Simulation summary

compound	space group	theory	enthalpy of formation [eV/atom]
Sc₂InAuSe₄	P2/m	DFT-LDA	-0.99